First-principles data

## ramsdellite-type TiO2, Ce_Ti, 1 in 8
DFT (PBEsol) results
ΔE_sub: 0.32 eV

## monoclinic Ti2Pd3 (C2/m, #12), Cd_Ti, 1 in 12
DFT (PBEsol) results
ΔE_sub: 0.56 eV

## tetragonal La2Au3AgSi4 (P-4m2, #115)
HSE06 hybrid DFT results
density of electronic states g(E) within roughly 0.4 eV on either side of the Fermi level: 0.256 states/eV per atom

## Pd4Ag3Cu (C2/m), Au substituting for Ag (next to 4 Ag and 8 Pd), 1 in 12
DFT (PBEsol) results
ΔE_sub: -0.16 eV

## tetragonal Ag3Cu2 (P4/mmm, #123), (101) surface, 11.1 Å film
HISS results
density of electronic states g(E) within roughly 0.2 eV on either side of the Fermi level: 0.227 states/eV per atom

## tetragonal Ba2IrO4 (I4/mmm, #139), (100) surface, 4.0 Å film
DFT (PBEsol) results
density of electronic states g(E) within roughly 0.2 eV on either side of the Fermi level: 0.661 states/eV per atom

## BaCuAs (P213), (001) surface, 6.6 Å film
mTASK results
calculated band gap Eg: 1.46 eV

## CoNi3Cu2Al6 (Amm2), neutral Al-on-Ni antisite (site 1 of 3), 24-atom cell, from the pure elements
BLYP results
remark: doubtful: it includes the strain energy of another functional's geometry
formation enthalpy: 2.24 eV

## tetragonal BaPd2Ag4 (I4/mmm, #139), (100) surface, 7.0 Å film
DFT-LDA results
vacuum work function: 3.87 eV

## Sn2SiSeS3 (Cm)
DFT (PBEsol) results
formation energy per atom: -0.49 eV per atom

## Sn2S3Se (C2), Te substituting for S (site 2 of 2), 1 in 18
r2SCAN meta-GGA results
unit cell dimension a: 11.73 Å
b-axis length: 5.945 Å
unit-cell parameter c: 6.072 Å
mean dopant–neighbour distance over the 2 closest atoms: 2.729 Å
atomic volume change ΔΩ/Ω0: 1.950 %

## Rh2Au3Zn4 (P-3m1), (0001) surface, 8.2 Å film
HSE06 hybrid DFT results
vacuum work function: 4.58 eV